crystal, case, method, remark, energy of the initial state relative to the neutral dangling bond alone and NH3 in the gas [eV], energy of the transition state relative to the neutral dangling bond alone and NH3 in the gas [eV]
SiO2 on Si0.75Ge0.25(001) pseudomorphic to Si, "Si dangling bond (backed by two Si and one Ge, a model of the Pb1 centre) near the interface, 1.0 Å into the Si0.75Ge0.25 from interface 1, total charge 0, reaction: Si• + NH3 → Si-NH2 + H", HSE06, "one path at one site in one model; the bonds that change differ from those named; the released atom ends up bonded, not free; not checked against measurements", 0.18, 1.95